Simulation summary

[DFT-r2SCAN] GaN (P6₃mc), WZ phase: a-axis length = 3.187 angstrom, unit-cell edge length c = 5.192 angstrom